Simulation summary

When C16H6F10N2 (P-1) is calculated with r²SCAN+rVV10, the hull distance is 363 meV/atom, the crystal binding energy relative to isolated atoms is 5.13 eV per atom and the volumetric mass density is 1.96 g cm⁻³. When TaNb4Rh5 (P4/mmm) is calculated with r2SCAN, the free-carrier plasma frequency is 6.97 eV, the RMS Fermi velocity is 6.12 ×10⁵ m/s, the ρλ is 6.55 ×10⁻¹⁶ Ω m², the smallest principal plasma frequency is 6.69 eV, the largest intraband plasma frequency is 7.11 eV and the best-axis ρλ is 6.07 ×10⁻¹⁶ Ω m².